Computed values

transition-state theory on r2SCAN+rVV10 (no better than guessing on published processes) run on clean molybdenum (110) versus OH-terminated amorphous InGaZnO4 (6.9 OH/nm²), initial uptake of bis(ethylbenzene)molybdenum with no inhibitor, precursor at 10 Pa (remark: this method missed its lab check on sticking probabilities; first steps on ideal surfaces, not a film's selectivity; one patch of a glass that a learned potential made; the limits are for a further step that takes 1 s or no time; the slab has a lower form; this approach missed its lab check on selectivity; uptake on InGaZnO4 may be too low; uptake on Mo(110) may be too high) finished: minimum log10 ratio of the uptake rate on Mo(110) to that on InGaZnO4 at 150 °C = 0.0, upper limit of the common logarithm of the uptake rate on Mo(110) divided by that on InGaZnO4, 150 °C = 8.0